Crystal & Case & Theory & Remark & Result \\
\hline
the reaction C2H4* → CH2CH* + H* on Al-terminated RuAl(100) & - & RPBE//rev-vdW-DF2 & - & activation energy (E_a) relative to the adsorbed reactant state 1.32 eV; transition-state energy relative to the gas-phase reactant 0.82 eV \\
(Zn, Zr)-codoped w-AlN with Zn on 8.33% and Zr on 8.33% of cation sites & (0001) film, ε_xx = ε_yy = -3%, single SQS cell (Al40Zn4Zr4N48), single ferroelectric domain & r²SCAN+rVV10 & not checked against measurements & elastic constant C11 402 GPa; elastic constant C12 182 GPa; elastic constant C13 125 GPa; elastic constant C33 401 GPa; elastic constant C44 87 GPa \\